crystal & space group & case & method & remark & result \\
\hline
Li atom dissolved interstitially in amorphous HfO$_{2}$ & - & charge +1, mean over cells & r²SCAN & a learned potential made the glass & Bader charge of Li at the transition state of migration 0.89 e; total magnetisation at the diffusion saddle point 0.0 Bohr magnetons; nearest-neighbor distance of Li at the transition state of migration 1.84 Å; E$_{strain}$ of the glass (transition state of migration) 1.29 eV \\
surface reaction Co(CH$_{2}$CHCH$_{2}$)(CO)$_{3}$* + H* ⟶ Co(CO)$_{3}$* + CH$_{3}$CHCH$_{2}$* on the Co/Si-terminated CoSi$_{2}$(110) slab & - & - & r²SCAN+rVV10//rev-vdW-DF2 & this method puts whole depositions too far uphill; an adsorbed state has a lower form, perhaps behind a barrier & energy change of the surface reaction, each species adsorbed on its own -3.23 eV \\
hafnon (HfSiO$_{4}$) & - & F$_{O}$–B$_{Si}$, in its lowest form at each charge & HSEsol & the pair may not be bound; not checked against measurements & ε(2-/0) − E$_{v}$ 6.54 eV; dε(0/-2)/dP, referenced to the VBM 13 meV/GPa; pressure coefficient of the (0/-2) transition level relative to the conduction band, as depth below the CBM 9 meV/GPa \\
stepped Ru(10$\bar{1}$5) with one Ru atom at a depth of 2.3 Å replaced by Mn & - & - & rev-vdW-DF2 & - & signed vertical distance of Mn above the clean slab's top atoms -2.30 Å; off-center displacement of Mn 0.02 Å; nearest-neighbor Mn–Ru distance 2.47 Å; q$_{Bader}$(Mn) 0.51 e; Δr$_{max}$ (host atoms) 0.08 Å \\
PtAl2 & Fm-3m & Ge migration by the vacancy mechanism, on Al's site, paired with a vacancy of Al, rich limits set by the pure elements or spontaneous vacancies, ignoring other compounds & optB86b-vdW on r²SCAN geometries & the same calculation in r2SCAN missed its lab check; diffusion in real samples may be far faster & Pt-rich activation energy for diffusion via equilibrium vacancies 1.96 eV; Al-rich activation energy for diffusion via equilibrium vacancies 3.29 eV \\
a single Mn adatom on monolayer WSe2 under 3% of biaxial tension & - & - & r²SCAN+rVV10 & this method missed its lab check on metal adatoms; may depend on the cell and k-mesh & adsorption energy referenced to the isolated gas-phase atom (negative if bound) -0.761 eV \\
low-density amorphous InGaZnO$_{4}$ (4.75 g/cm³) & - & O atom (bonded to 2 In, 1 Ga and 1 Zn; 3.80 Å from the defect) at an O vacancy with one H 4.3 Å away (charge +1; as H on metal; the missing O was bonded to 2 In and 1 Ga; the metals nearest to the vacant site are Ga at 1.9 Å, In at 2.4 Å, In at 2.9 Å, Zn at 3.3 Å and Zn at 4.0 Å) & r²SCAN & such values missed their lab check; a learned potential made the glass & ¹⁷O quadrupolar coupling constant C_Q -2.96 MHz; quadrupolar asymmetry 0.87 \\
non-crystalline SiO$_{2}$ of normal mass density from a bond-switching simulation & - & reaction Si-O + H2 → Si-H + H-O of one molecule with one Si-O bond, at one 1.6 Å bond picked as typical, with the attacked Si bonded to 4 O, and the leaving O to 2 Si at an angle of 147° to the bond, in the product & r²SCAN+rVV10 & the glass is a bond-switching model & Si–O distance for the scissile bond (attacked to departing atom) 2.86 Å; distance between the attacked Si and the attacking H of the molecule 1.44 Å; d(H_attacking–H_transferred) 2.83 Å; O···H distance (leaving atom to transferred atom) 0.97 Å \\
cubic BN & F$\bar{4}$3m, cubic & V$_{N}$–C$_{N}$, charge +1, spin 1/2, about Cs symmetry, nucleus: B with 3 N at 1.48 to 1.49 Å, 2.92 Å from the atom with the most spin, mean of 2 alike & HSE06 & - & ¹¹B nuclear quadrupole coupling eQV_zz/h 3.59 MHz; η$_{EFG}$ 0.07; local spin population from Voronoi analysis 0.183 electrons; l = 0 projected spin population in the atom's PAW sphere 0.006 electrons; site-projected net spin of p character (PAW sphere) 0.071 electrons \\
zincblende ZnS(110) surface with one H$_{2}$S adsorbed per surface Zn atom and 1/3 of the molecules dissociated to SH + H & - & band of the S-H stretch of weakly hydrogen-bonded SH2 bonded to Zn (the higher in wavenumber of 2 such; one mode per cell) at the reacting site before the step S-H* + HfCl4 → S-HfCl3* + HCl, 1.2 nm² cell & r²SCAN+rVV10 & rough for a hydrogen-bonded group & anharmonic frequency (Morse estimate) 2244 cm⁻¹ \\
Zn substituting for Ni at the Σ9 (221)[1-10] symmetric tilt grain boundary in CsCl-type NiAl & - & substituting on the most compressed Ni site, one solute atom per 0.74 nm² & r²SCAN & not checked against measurements & E$_{seg}$ relative to a substitutional site in bulk NiAl (negative if bound) -0.80 eV \\
Al3Ni & Pnma & interstitial N next to a vacancy of Ni & RPBE + defect scattering theory & not checked against measurements & direction-averaged residual resistivity per atomic percent in the dilute limit 41.0 μΩ cm per at.% \\
surface reaction SiCl$_{3}$N(CH$_{3}$)$_{2}$_ads → SiCl$_{2}$N(CH$_{3}$)$_{2}$_ads + Cl_ads on tetragonal MoSi$_{2}$(110) terminated by both Mo and Si atoms & - & - & harmonic transition-state theory on optB88-vdW//rev-vdW-DF2 & the same calculation in rev-vdW-DF2 missed its lab check on barriers; no saddle was found on the path & log10 of the forward rate coefficient in s⁻¹ at 200 °C 13.0; log10 of the forward rate coefficient in s⁻¹ at 300 °C 13.0; log10 of the forward rate coefficient in s⁻¹ at 400 °C 13.1; common logarithm of the rate constant of the back reaction in s⁻¹ per site, at 300 °C and unit coverages 6.8; log₁₀ of the surface reaction probability per collision from the gas phase at 300 °C 0.0 \\
two-Si-backed N dangling-bond trap near the Si$_{3}$N$_{4}$-on-Si(001) interface & - & 3.5 Å into the amorphous Si3N4 from interface 2, total charge 0, reaction: N• + H2 → N-H + H & HISS & one path at one site in one model; not checked against measurements & reaction energy from isolated reactants to isolated products -0.42 eV \\
SiH2(NHtBu)2 adsorbed on bare β-Si3N4(0001) & - & coverage 0.67 per nm², intact & r²SCAN+rVV10 & partly dissociated, with a bond stretched by over 18%; the surface is metastable, as it has a lower form; at best metastable, as a reacted form is lower in r2SCAN+rVV10 & adsorbate charge state from Bader charge analysis (net charge, electron gain negative) -0.01 e; vacuum level shift upon adsorption -1.06 eV \\
first activated complex in the acid hydrolysis with H$_{3}$O⁺ of the Si-N bond of silicon nitride cluster SiF$_{3}$-N(SiH$_{3}$)$_{2}$ in water & - & 4 further explicit waters, etchant at 1 mol/L, associative path; at this point: Si-O forms & ωB97M-V/SMD//B3LYP-D4 & - & Wiberg bond order (WBO) of the silicon–nitrogen bond to the leaving group 0.80; IAO-derived charge of the silicon center 2.01 e; IAO atomic charge on the departing N atom -1.35 e; Wiberg index of the developing Si···O bond 0.22 \\